First-principles data

transition-state theory on r2SCAN+rVV10 (no better than guessing on published processes) run on disordered RuO2 layer on Ru(0001), with 3.8 OH per nm² (a model of ruthenium's native oxide) versus amorphous SiO2 with 4.1 OH per nm², initial uptake of HfCl4 after the inhibitor acetylacetone (enol) (100 Pa; a layer with a one-molecule gap in each cell wherever it stays), under 10 Pa of precursor (remark: this method missed its lab check on sticking probabilities; first steps on ideal surfaces, not a film's selectivity; one patch of a glass that a learned potential made; the slab has a lower form; this approach missed its lab check on selectivity; uptake on oxidised Ru is rough) finished: log₁₀ of the uptake-rate ratio of oxidized Ru to SiO2 at 150 °C = 0.0, log₁₀ of the uptake-rate ratio of oxidized Ru to SiO2 at 250 °C = 0.0, log₁₀ of the uptake-rate ratio of oxidized Ru to SiO2 at 350 °C = 0.0